At the ωB97X-D3(BJ) level, the transition state of the gas-phase ligand exchange SiH2(CH3)(N(CH3)2) + BH3 → SiH3N(CH3)2 + BH2CH3 (singlet path) shows a r_B–C (forming bond) of 1.91 Å and a Mayer bond order of the developing boron–carbon bond of 0.48.
At the ωB97X-D3(BJ) level, the reactant complex (RC) for the ligand-exchange reaction AlH2(CH3) + BH3 → AlH3 + BH2CH3 in the gas phase (singlet) shows a B–C distance (bond formed in the reaction) of 3.50 Å and a Mayer bond order of the B–C bond formed in the reaction of 0.00.
At the ωB97X-D3(BJ) level, the reactant complex (RC) for the ligand-exchange reaction AlH2(C2H5) + BH3 → AlH3 + BH2CH2CH3 in the gas phase (singlet) shows a B–C distance (bond formed in the reaction) of 3.52 Å and a Mayer bond order of the B–C bond formed in the reaction of 0.00.